a film of V2AlC (0001) (P63/mmc) on LaSn3 (111) (Pm-3m) was studied in r2SCAN+rVV10, where its interfacial work of separation equals 3.02 J m-2, its closest atomic contact across the interface equals 2.64 Å and its Φ(film) − Φ(substrate) equals 1.14 eV.
SrWN3 (P1) was studied in HSE06 hybrid DFT, where its calculated band gap equals 1.99 eV.
Within r2SCAN+rVV10 with HSE06 band edges, P-3m1 AgScSe2(10-10) on R-3c Al6Ge5(11-20) is found to have a band offset VBM(film) − VBM(substrate) of -0.575 eV and a band offset CBM(film) − CBM(substrate) of -0.0314 eV.
monolayer PdSe2 supported on ZrC (100) was studied in r2SCAN+rVV10 with HSE06 band edges (remark: the sheet didn't stay whole; this method failed a lab check: a barrier's change between two contacts, against spectra), where its n-type SBH equals 0.956 eV and its p-type SBH equals 1.29 eV.
the InSe (0001) (R3m)/BaTiSi3O9 (0001) (P-6c2) interface was studied in r2SCAN+rVV10 with HSE06 band edges, where its band offset VBM(film) − VBM(substrate) equals 2.48 eV and its band offset CBM(film) − CBM(substrate) equals -1.47 eV.
a film of Al (100) (Fm-3m) on In6WO12 (11-20) (R-3), coincidence cell 2 was studied in r2SCAN+rVV10 (remark: this method failed a lab check: work of separation), where its interfacial work of separation equals 2.08 J m-2.
Within r2SCAN+rVV10, P63/mmc MgMoN2(10-10) on Cm InGa3N4(010) [wurtzite (11-20)] is found to have an interfacial work of separation of 1.45 J m-2, a closest atomic contact across the interface of 1.95 Å and an interface dipole potential of -0.722 eV.
Within r2SCAN+rVV10 with HSE06 band edges, the GeSe (100) (Pnma)/BaTi2O5 (10-1) (C2) interface is found to have a band offset VBM(film) − VBM(substrate) of 2.27 eV and a band offset CBM(film) − CBM(substrate) of 0.0266 eV.
AlSb/In0.5625Al0.4375As0.4375Sb0.5625 on a (001) InAs substrate was studied in HSE06+SOC, where its band offset CBM(second layer) − CBM(first layer) equals -0.507 eV, its band offset VBM(first layer) − VBM(second layer) equals -0.0327 eV, its calculated band gap Eg of the first layer equals 1.42 eV and its calculated band gap Eg of the second layer equals 0.880 eV.
Within r2SCAN+rVV10, P6/mmm MgB2(10-10) on P-1 Mg2V2O7(001) (remark: this method failed a lab check: work of separation) is found to have an interfacial work of separation of 1.98 J m-2.
Ia-3 Lu2O3(100) on I4/mmm Sr4P2O(001) was studied in r2SCAN+rVV10 with HSE06 band edges, where its band offset VBM(film) − VBM(substrate) equals -3.67 eV and its band offset CBM(film) − CBM(substrate) equals 0.138 eV.
Within r2SCAN+rVV10 with HSE06 band edges, the Si3N4 (10-10) (P63/m)/LaN (100) (Fm-3m) interface is found to have a band offset VBM(film) − VBM(substrate) of -1.17 eV and a band offset CBM(film) − CBM(substrate) of 3.98 eV.
Within r2SCAN+rVV10 with HSE06 band edges, the MgF2 (101) (P42/mnm)/BaSiO3 (001) (P212121) interface is found to have a band offset VBM(film) − VBM(substrate) of -2.10 eV and a band offset CBM(film) − CBM(substrate) of 1.07 eV.
Within r2SCAN meta-GGA, GaN covered by amorphous Ta0.6Zr0.4O2.3 (remark: a learned potential made the glass) is found to have a volumetric mass density of the gate dielectric of 6.41 g/cm^3 and a relative permittivity of the insulating film at optical frequencies of 4.08.
Within a dielectric-dependent hybrid+SOC, β-Ga2O3/β-AlIn0.5Ga0.5O3 on a (−201) β-Ga2O3 substrate (remark: this method failed a lab check: barrier for holes) is found to have a band offset VBM(first layer) − VBM(second layer) of -0.217 eV.
P63/mmc Nb4AlC3(0001) on Fm-3m GeTe(111) was studied in r2SCAN+rVV10, where its closest atomic contact across the interface equals 2.68 Å and its interface dipole potential equals 0.371 eV.
a film of NdOCl (001) (P4/nmm) on CuInSe2 (110) (I-42d) was studied in r2SCAN+rVV10, where its interfacial work of separation equals 0.324 J m-2, its closest atomic contact across the interface equals 2.80 Å and its interface dipole potential equals -0.134 eV.
a VSi2/AlSb (110) stack was studied in r2SCAN meta-GGA, where its interfacial energy per unit area (γ_int) equals 1.35 J m-2.
Within r2SCAN+rVV10 with HSE06 band edges, I-42d AgAlTe2(101) on I41/a ZrGeO4(112) is found to have a band offset VBM(film) − VBM(substrate) of 3.45 eV and a band offset CBM(film) − CBM(substrate) of -0.406 eV.
Al0.1875Ga0.8125As0.0625Sb0.9375/GaSb on a (001) GaSb substrate was studied in HSE06+SOC, where its band offset CBM(second layer) − CBM(first layer) equals -0.0465 eV, its band offset VBM(first layer) − VBM(second layer) equals -0.103 eV, its calculated band gap Eg of the first layer equals 0.738 eV and its calculated band gap Eg of the second layer equals 0.589 eV.
monolayer SnS2 supported on 1T-TaS2 was studied in r2SCAN+rVV10 with HSE06 band edges (remark: this method failed a lab check: a barrier's change between two contacts, against spectra), where its n-type SBH equals 0.343 eV and its p-type SBH equals 2.12 eV.
Within r2SCAN+rVV10 with HSE06 band edges, P63/mmc WS2(0001) on P4/nmm SnO(001) is found to have a band offset VBM(film) − VBM(substrate) of -0.960 eV and a band offset CBM(film) − CBM(substrate) of 0.302 eV.
Within r2SCAN+rVV10 with HSE06 band edges, ScSb (100) (Fm-3m) on a BaZnO2 (01-12) (P3121) substrate (remark: this method failed a lab check: a barrier's change between two metals on one substrate) is found to have an n-type SBH of 0.889 eV and a p-type SBH of 3.09 eV.
Within r2SCAN+rVV10, Bi (0001) on a SrO-terminated cubic perovskite-type SrTiO3 (001) substrate is found to have an equilibrium interfacial distance d0 of 3.45 Å.